We ran optB88-vdW//rev-vdW-DF2 on MoF₅ adsorbate on Mo₅Si₃(110), Si-terminated (remark: the same calculation in rev-vdW-DF2 missed its lab check on binding energies; some starts fell apart, so it may be short-lived) and found that its harmonic free energy of adsorption at 10 Pa (200 °C) is -1.19 eV, its harmonic free energy of adsorption at 10 Pa (300 °C) is -0.88 eV and its harmonic free energy of adsorption at 10 Pa (400 °C) is -0.58 eV.